Simulation summary

Within r2SCAN+D3(BJ)-ATM, the (110) orthorhombic LaIr2Al3 surface in Cmcm (film 18.5 angstroms in thickness) is found to have an E_surf of 1.85 J/m^2.
A neutral Ga vacancy (next to 1 In, 1 Se and 2 Te) in a sheet of In2Ga2Se3Te (32-atom cell, from the pure elements) was studied in r2SCAN+D4+SOC (remark: doubtful: it includes the strain energy of another functional's geometry), where its formation energy E_f equals 2.28 eV.
Within DFT-LDA, P-site Se (Se_P) in orthorhombic Ga6N3P2As in C222 (1-in-4 replacement) (remark: doubtful: it includes the strain energy of another functional's geometry) is found to have a substitutional energy of 0.61 eV.
Within HSE06 hybrid DFT, a slab model of the (11-20) surface of AgCu2 (~8 Å thick ({211} of the parent cubic lattice), outermost Ag replaced by Pt) (remark: doubtful) is found to have a work function Φ of 4.64 eV.
orthorhombic Sr5CaHfO8 in Immm was studied in DFT (PBEsol) (remark: doubtful), where its directionally averaged hole effective mass (harmonic mean) equals 1.220 mₑ.
the (010) monoclinic Y2ScIn3Se6 surface in C2/m (film 6.0 angstroms in thickness) was studied in HSE06 hybrid DFT, where its E_surf equals 0.69 J/m^2.
monoclinic SrMg4O5 in C2/m was studied in r2SCAN meta-GGA, where its average volume per atom equals 11.2 A^3/atom.
Within r2SCAN meta-GGA, the (10-10) surface of Ta2Fe3Ga in P63/mmc (8.3 Å film) is found to have a net magnetic moment μ of 1.08 μB per atom.
Within HSE06 hybrid DFT, Sr2Sn2ZnCdSb4 in Cm is found to have a N(E) within ~0.4 eV of E_F of 0.103 states/eV per atom.
Within HISS, NbIr2Cu in I4/mmm is found to have a N(E) within ~0.4 eV of E_F of 0.323 states/eV per atom.
A free-standing 2D crystal of orthorhombic InPbClI2 in Cmcm (2-layer) was studied in SOGGA, where its CBM effective mass equals 0.53 mₑ.
Fe substituting for Co in Co2Al3Si in Fd-3m (1 in 8) was studied in DFT (PBEsol), where its N(E) within ~0.4 eV of E_F equals 0.331 states/eV per atom.
tetragonal La2YP2 in P4/mbm was studied in DFT (PBEsol), where its calculated band gap E_g equals 0.00 eV.
A slab model of the (101) surface of Ag6Al (film thickness ~9 Å, {771}-oriented with respect to the parent cubic axes) was studied in DFT (PBEsol), where its work function Φ equals 4.30 eV.
Se-site Te (Te_Se) (next to 4 Sr and 2 Y) in tetragonal Sr4YSe5 in I4/m (1-in-15 replacement) was studied in rev-vdW-DF2, where its N(E) within ~0.4 eV of E_F equals 0.277 states/eV per atom.
Within MS1, the (001) monoclinic Pt2GaSi surface in P21/m (film 18.7 angstroms in thickness) is found to have a work function Φ of 4.13 eV.
the (110) tetragonal FeAuZn surface in P4/nmm (film 8.3 angstroms in thickness) was studied in DFT (PBEsol), where its work function Φ equals 4.94 eV.
A neutral Cu-site vacancy (V_Cu) in monoclinic RuCuAl6 in P2/m (32-atom supercell) was studied in N12, where its N(E) within ~0.4 eV of E_F equals 0.424 states/eV per atom.
Within B3LYP, orthorhombic LaPSe in Pnma is found to have a calculated widest DOS gap near the Fermi level E_F of 0.951 eV and a calculated HOMO-LUMO gap of 0.951 eV.
W substituting for Nb in Zr3NbC2N2 in R-3m (1 in 4) was studied in WC (remark: doubtful: it includes the strain energy of another functional's geometry), where its substitutional energy equals 1.32 eV.
Within DFT (PBEsol), Zn-site Cd (Cd_Zn) (next to 8 Sc and 6 Zn) in tetragonal Sc5FeZn4 in P4/mmm (1-in-16 replacement) is found to have a N(E) within ~0.4 eV of E_F of 0.839 states/eV per atom.
Within DD-RSH-CAM, Sr2Y2O5 in C2/m is found to have a calculated band gap E_g of 6.14 eV.
Within PBEsol+DMFT, Te substituting for Al in NiAl2O4 in I41/amd (1 in 8) is found to have a largest local d moment surviving at long times in the paramagnet of 1.928 μ_B and a maximum instantaneous local moment of a d shell of 1.950 μ_B.
Within DFT (PBEsol), a neutral Rh vacancy in Rb2LiRhH6 in P-3m1 (60-atom cell) is found to have a total spin moment m_s of the cell of 3 μ_B and a maximum local spin moment of 0.297 μ_B.
The (100) surface of KNaGdTaO5 in P4/nmm (8.5 Å film) was studied in DFT (PBEsol), where its ionization energy equals 3.84 eV.
Mn6GeGa in Amm2 was studied in r2SCAN meta-GGA (remark: doubtful: it includes the strain energy of another functional's geometry), where its formation energy equals 0.05 eV/atom.
Within BEEF-vdW, tetragonal TaAu2Cu in P4/mmm is found to have a N(E) within ~0.4 eV of E_F of 0.553 states/eV per atom.
orthorhombic NbWRuCo5 in Pmm2 was studied in r2SCAN meta-GGA, where its unit-cell parameter a equals 3.619 angstrom, its unit cell dimension b equals 3.651 angstrom and its c-axis lattice parameter equals 7.253 angstrom.
orthorhombic Hf3Co in Cmcm was studied in r2SCAN+rVV10, where its N(E) within ~0.4 eV of E_F equals 1.102 states/eV per atom.
Within optB86b-vdW, triclinic Y6Ag6Al15Ge in P1 is found to have a N(E) within ~0.4 eV of E_F of 0.389 states/eV per atom.
Within DFT (PBEsol), the (100) surface of SrAu2Ag2 in I4/mmm (4.1 Å film) (remark: doubtful) is found to have a N(E) within ~0.2 eV of E_F of 0.267 states/eV per atom.
Sn-site Co (Co_Sn) (6-fold site) in monoclinic tritin tetroxide in P21/c (1-in-12 replacement) was studied in r2SCAN+rVV10 (remark: doubtful: the moment doesn't fit the electron count, so bands are partly filled on this k-mesh), where its total spin moment m_s of the cell equals 4.034 μ_B and its maximum local spin moment equals 3.046 μ_B.